Calculated properties

r2SCAN+D3(BJ)-ATM gives the neutral v_Cs defect in MoCs2Br6 (Fm-3m, #225) (36-atom cell, μi = μi(pure element)) (remark: doubtful: it includes the strain energy of another functional's geometry) an energy of formation of 4.65 eV.

PET-MAD-S 1.6 (machine-learned potential) gives the neutral v_Al defect (site 1 of 2) in Al3Ru4Ti (I4/mmm, #139) (32-atom cell, μi = μi(pure element)) an energy of formation of 5.02 eV.

r²SCAN gives the neutral v_Ag defect in AgRh2Sc3 (P4/mmm, #123) (24-atom cell, μi = μi(pure element)) (remark: doubtful) an energy of formation of 1.18 eV.

GGA-PBEsol gives a neutral In vacancy in Mg6InAl (P4/mmm) (32-atom cell, from the pure elements) (remark: doubtful) an energy of formation of 1.23 eV.

r²SCAN predicts that the neutral O_i defect in ZrMgGe2O7 (C2, #5) (33-atom cell, μi = μi(pure element)) has an energy of formation of 2.36 eV.

MACE-MPA-0 (machine-learned potential) gives the neutral v_Co defect (next to 4 Co, 1 Ir and 7 Ni) in Ni5Co6Ir (Cmmm, #65) (36-atom cell, μi = μi(pure element)) an energy of formation of 1.60 eV.

PET-OMat-S (machine-learned potential) gives the neutral v_Si defect (next to 1 Mo, 3 Si and 8 Ti) in MoTi4Si3 (Cmmm, #65) (32-atom cell, μi = μi(pure element)) an energy of formation of 2.03 eV.

r²SCAN gives the neutral v_As defect (next to 6 Rh and 3 Ti) in RhTiAs (P31m, #157) (27-atom cell, μi = μi(pure element)) an energy of formation of 1.84 eV.

optB88-vdW gives the neutral H_i defect in SnAlMg4 (P4/mmm, #123) (24-atom cell, μi = μi(pure element)) (remark: doubtful: it includes the strain energy of another functional's geometry) an energy of formation of -0.08 eV.

r2SCAN+D3(BJ) gives the neutral v_O defect in GaBa4O (Pmn2_1, #31) (24-atom cell, μi = μi(pure element)) an energy of formation of 5.48 eV.

r²SCAN gives the neutral v_Ga defect in GaTa3C2 (P6_3/mmc, #194) (48-atom cell, μi = μi(pure element)) an energy of formation of 2.94 eV.

PET-OMAD-S (machine-learned potential) predicts that the neutral v_Al defect (11-fold site) in Al6Pd4Ca (P-6m2, #187) (33-atom cell, μi = μi(pure element)) has an energy of formation of 2.15 eV.

GGA-PBEsol gives a neutral O vacancy in Sc3O (P63/mcm) (24-atom cell, O-rich) an energy of formation of 6.16 eV.

r²SCAN predicts that a neutral Se vacancy (5-fold site) in La3Y3ScSe8 (R-3m) (30-atom cell, from the pure elements) has an energy of formation of 4.78 eV.

GGA-PBEsol predicts that the neutral v_Al defect in AlIn5 (Cmmm, #65) (36-atom supercell, Al-rich conditions) has an energy of formation of -0.17 eV.

GGA-PBEsol gives the neutral Ca_Ag defect (site 1 of 3) in Ag9Ca2Sr (C2/m, #12) (36-atom cell, μi = μi(pure element)) an energy of formation of 0.87 eV.

HSE gives the neutral H_i defect in Al3Ga4P3As4 (Cm, #8) (28-atom cell, μi = μi(pure element)) an energy of formation of 1.99 eV.

GGA-PBEsol predicts that the neutral N_i defect in Sc5Y3N8 (Cm, #8) (32-atom cell, μi = μi(pure element)) has an energy of formation of 2.26 eV.

GGA-PBEsol predicts that the neutral Co_Si defect in CoMnSi2 (P4/mmm, #123) (32-atom cell, μi = μi(pure element)) has an energy of formation of 1.17 eV.

MS2 predicts that the neutral v_Mg defect in Ac2MgO4 (I4/mmm, #139) (35-atom cell, μi = μi(pure element)) (remark: doubtful: it includes the strain energy of another functional's geometry) has an energy of formation of 8.18 eV.

GGA-PBEsol gives the neutral v_In defect (site 2 of 2) in ordered In0.75Ga0.25N (P-4m2, #115) (32-atom cell, μi = μi(pure element)) (remark: doubtful) an energy of formation of 6.42 eV.

GGA-PBEsol gives the neutral v_La defect in Al4GaAg3La2 (P-4m2, #115) (30-atom cell, μi = μi(pure element)) an energy of formation of 4.15 eV.

r²SCAN predicts that the neutral P_Fe defect in Fe2P-type FeMnP (27-atom cell, μi = μi(pure element)) has an energy of formation of 3.82 eV.

r2SCAN+SOC predicts that a neutral Ti-on-W antisite (next to 4 Ti and 4 W) in Ti3W5 (C2/m) (24-atom cell, W-rich) has an energy of formation of 0.24 eV.

GGA-PBEsol gives the neutral v_Mg defect in SnSc2Mg (P4/mmm, #123) (32-atom cell, μi = μi(pure element)) an energy of formation of 1.11 eV.

GGA-PBEsol predicts that the neutral Sc_Ca defect in Al2Au4ScCa (R-3m, #166) (32-atom cell, μi = μi(pure element)) has an energy of formation of -0.21 eV.

MACE-MPA-0 (machine-learned potential) gives the neutral Ga_Cu defect (site 2 of 2) in AlGaCu2O4 (Pmma, #51) (32-atom cell, μi = μi(pure element)) an energy of formation of 0.00 eV.

PET-OMat-S+D3(BJ) (machine-learned potential) gives a neutral In vacancy (site 3 of 4) in In4Ga2PAs5 (Pmm2) (24-atom cell, from the pure elements) an energy of formation of 3.02 eV.

LDA gives the neutral Ni_Hf defect in Al2Ni3PdHf2 (P-4m2, #115) (32-atom cell, μi = μi(pure element)) (remark: doubtful: it includes the strain energy of another functional's geometry) an energy of formation of 2.08 eV.

WC predicts that the neutral v_Si defect (site 2 of 2) in SnSi6C7 (R3, #146) (28-atom cell, μi = μi(pure element)) (remark: doubtful: it includes the strain energy of another functional's geometry) has an energy of formation of 7.97 eV.

r²SCAN gives the neutral v_Ag defect (next to 2 Ag, 4 Cu, 2 Ni and 4 Sn) in Sn2NiCu3Ag2 (Pm, #6) (32-atom cell, μi = μi(pure element)) an energy of formation of 0.22 eV.

GGA-PBEsol gives a neutral Pd-on-Cu antisite in Pd5CuAs (P4/mmm) (28-atom cell, from the pure elements) an energy of formation of 0.14 eV.